Formula; Symmetry; System; Method; Remark; Result
zirconium palladium antimonide ZrPdSb; Pnma, #62; structure optimized with r2SCAN, axes chosen so that c > a > b; LAK; -; "ballistic-limit conductance per cross-sectional area, current crossing the (001) plane 0.254 ×10¹⁵ S/m²; ballistic-limit conductance per cross-sectional area, current crossing the (100) plane 0.311 ×10¹⁵ S/m²; ballistic-limit conductance per cross-sectional area, current crossing the (010) plane 0.232 ×10¹⁵ S/m²; ballistic-limit conductance per cross-sectional area, current crossing the (110) plane 0.255 ×10¹⁵ S/m²; ballistic-limit conductance per cross-sectional area, current crossing the (101) plane 0.311 ×10¹⁵ S/m²; ballistic-limit conductance per cross-sectional area, current crossing the (011) plane 0.239 ×10¹⁵ S/m²"
YOsB2; Pnma; r2SCAN structure, axes b < a < c; HSE; -; ballistic-limit conductance per cross-sectional area, current crossing the (111) plane 0.170 ×10¹⁵ S/m²
Ca-Ir compound Ca5Ir; Pnma, #62; structure optimized with r2SCAN, axes chosen so that b > a > c; HSE; -; "ballistic-limit conductance per cross-sectional area, current crossing the (001) plane 0.269 ×10¹⁵ S/m²; ballistic-limit conductance per cross-sectional area, current crossing the (100) plane 0.268 ×10¹⁵ S/m²; ballistic-limit conductance per cross-sectional area, current crossing the (010) plane 0.263 ×10¹⁵ S/m²; ballistic-limit conductance per cross-sectional area, current crossing the (110) plane 0.264 ×10¹⁵ S/m²; ballistic-limit conductance per cross-sectional area, current crossing the (101) plane 0.256 ×10¹⁵ S/m²; ballistic-limit conductance per cross-sectional area, current crossing the (011) plane 0.270 ×10¹⁵ S/m²"
strontium nickel germanide SrNiGe; Pnma, #62; structure optimized with r2SCAN, axes chosen so that c > a > b; GGA-PBEsol; -; "ballistic-limit conductance per cross-sectional area, current crossing the (001) plane 0.320 ×10¹⁵ S/m²; ballistic-limit conductance per cross-sectional area, current crossing the (100) plane 0.227 ×10¹⁵ S/m²; ballistic-limit conductance per cross-sectional area, current crossing the (010) plane 0.350 ×10¹⁵ S/m²; ballistic-limit conductance per cross-sectional area, current crossing the (110) plane 0.330 ×10¹⁵ S/m²; ballistic-limit conductance per cross-sectional area, current crossing the (101) plane 0.226 ×10¹⁵ S/m²; ballistic-limit conductance per cross-sectional area, current crossing the (011) plane 0.374 ×10¹⁵ S/m²"
β-Ni4Mo; -; crystal structure from r2SCAN; HSE; -; "ballistic-limit conductance per cross-sectional area, current crossing the (001) plane 0.796 ×10¹⁵ S/m²; ballistic-limit conductance per cross-sectional area, current crossing the (100) plane 0.571 ×10¹⁵ S/m²; ballistic-limit conductance per cross-sectional area, current crossing the (110) plane 0.574 ×10¹⁵ S/m²; ballistic-limit conductance per cross-sectional area, current crossing the (101) plane 0.748 ×10¹⁵ S/m²; ballistic-limit conductance per cross-sectional area, current crossing the (111) plane 0.720 ×10¹⁵ S/m²"
scandium rhenium carbide Sc5Re2C7; Cmmm, #65; structure optimized with r2SCAN, axes chosen so that b > a > c; r2SCAN with spin–orbit coupling; -; ballistic-limit conductance per cross-sectional area, current crossing the (111) plane 0.285 ×10¹⁵ S/m²
strontium platinum antimonide SrPtSb; P-6m2, #187; crystal structure from r2SCAN; HSE; without dispersion, so weakly bound layers or chains may lie too far apart; "ballistic-limit conductance per cross-sectional area, current crossing the (0001) plane 0.262 ×10¹⁵ S/m²; ballistic-limit conductance per cross-sectional area, current crossing the (10-10) plane 0.495 ×10¹⁵ S/m²; ballistic-limit conductance per cross-sectional area, current crossing the (11-20) plane 0.516 ×10¹⁵ S/m²; ballistic-limit conductance per cross-sectional area, current crossing the (10-11) plane 0.451 ×10¹⁵ S/m²"
CrB-type ScSi; -; structure optimized with r2SCAN, axes chosen so that b > a > c; HSE; -; "ballistic-limit conductance per cross-sectional area, current crossing the (001) plane 0.820 ×10¹⁵ S/m²; ballistic-limit conductance per cross-sectional area, current crossing the (100) plane 0.261 ×10¹⁵ S/m²; ballistic-limit conductance per cross-sectional area, current crossing the (010) plane 0.326 ×10¹⁵ S/m²; ballistic-limit conductance per cross-sectional area, current crossing the (110) plane 0.279 ×10¹⁵ S/m²; ballistic-limit conductance per cross-sectional area, current crossing the (101) plane 0.631 ×10¹⁵ S/m²; ballistic-limit conductance per cross-sectional area, current crossing the (011) plane 0.773 ×10¹⁵ S/m²"
Lu-Ag-Sn compound LuAgSn; P6_3mc, #186; crystal structure from r2SCAN; GGA-PBEsol; -; "ballistic-limit conductance per cross-sectional area, current crossing the (0001) plane 0.0968 ×10¹⁵ S/m²; ballistic-limit conductance per cross-sectional area, current crossing the (10-10) plane 0.158 ×10¹⁵ S/m²; ballistic-limit conductance per cross-sectional area, current crossing the (11-20) plane 0.163 ×10¹⁵ S/m²; ballistic-limit conductance per cross-sectional area, current crossing the (10-11) plane 0.148 ×10¹⁵ S/m²"
famatinite (Cu3SbS4); -; crystal structure from r2SCAN; r2SCAN with spin–orbit coupling; it has a gap, or nearly one, in some functional, so may be no metal; "ballistic-limit conductance per cross-sectional area, current crossing the (001) plane 0.0510 ×10¹⁵ S/m²; ballistic-limit conductance per cross-sectional area, current crossing the (100) plane 0.0586 ×10¹⁵ S/m²; ballistic-limit conductance per cross-sectional area, current crossing the (110) plane 0.0602 ×10¹⁵ S/m²; ballistic-limit conductance per cross-sectional area, current crossing the (101) plane 0.0580 ×10¹⁵ S/m²; ballistic-limit conductance per cross-sectional area, current crossing the (111) plane 0.0594 ×10¹⁵ S/m²"
molybdenum cobalt boride Mo2CoB2; Immm, #71; relaxed using the r2SCAN functional, a the shortest axis and c the longest; r²SCAN; -; ballistic-limit conductance per cross-sectional area, current crossing the (111) plane 0.731 ×10¹⁵ S/m²
hexagonal PbPt; -; crystal structure from r2SCAN; LAK; -; "ballistic-limit conductance per cross-sectional area, current crossing the (0001) plane 0.597 ×10¹⁵ S/m²; ballistic-limit conductance per cross-sectional area, current crossing the (10-10) plane 0.806 ×10¹⁵ S/m²; ballistic-limit conductance per cross-sectional area, current crossing the (11-20) plane 0.801 ×10¹⁵ S/m²; ballistic-limit conductance per cross-sectional area, current crossing the (10-11) plane 0.733 ×10¹⁵ S/m²"
A15 SnTa3; -; crystal structure from r2SCAN; GGA-PBEsol; -; "ballistic-limit conductance per cross-sectional area, current crossing the (001) plane 0.683 ×10¹⁵ S/m²; ballistic-limit conductance per cross-sectional area, current crossing the (110) plane 0.730 ×10¹⁵ S/m²; ballistic-limit conductance per cross-sectional area, current crossing the (111) plane 0.744 ×10¹⁵ S/m²"
Ni2VGa; Fm-3m; r2SCAN structure; r2SCAN with spin–orbit coupling; the lattice has imaginary phonons at 295 K in one or more functionals; "ballistic-limit conductance per cross-sectional area, current crossing the (001) plane 0.650 ×10¹⁵ S/m²; ballistic-limit conductance per cross-sectional area, current crossing the (110) plane 0.666 ×10¹⁵ S/m²; ballistic-limit conductance per cross-sectional area, current crossing the (111) plane 0.690 ×10¹⁵ S/m²"
CuZrSiP; P4/nmm, #129; crystal structure from r2SCAN; LAK; -; "ballistic-limit conductance per cross-sectional area, current crossing the (001) plane 0.146 ×10¹⁵ S/m²; ballistic-limit conductance per cross-sectional area, current crossing the (100) plane 0.278 ×10¹⁵ S/m²; ballistic-limit conductance per cross-sectional area, current crossing the (110) plane 0.246 ×10¹⁵ S/m²; ballistic-limit conductance per cross-sectional area, current crossing the (101) plane 0.267 ×10¹⁵ S/m²; ballistic-limit conductance per cross-sectional area, current crossing the (111) plane 0.242 ×10¹⁵ S/m²"
HfNiP; Pnma; r2SCAN structure, axes b < a < c; r2SCAN with spin–orbit coupling; -; "ballistic-limit conductance per cross-sectional area, current crossing the (001) plane 0.331 ×10¹⁵ S/m²; ballistic-limit conductance per cross-sectional area, current crossing the (100) plane 0.423 ×10¹⁵ S/m²; ballistic-limit conductance per cross-sectional area, current crossing the (010) plane 0.292 ×10¹⁵ S/m²; ballistic-limit conductance per cross-sectional area, current crossing the (110) plane 0.332 ×10¹⁵ S/m²; ballistic-limit conductance per cross-sectional area, current crossing the (101) plane 0.400 ×10¹⁵ S/m²; ballistic-limit conductance per cross-sectional area, current crossing the (011) plane 0.305 ×10¹⁵ S/m²"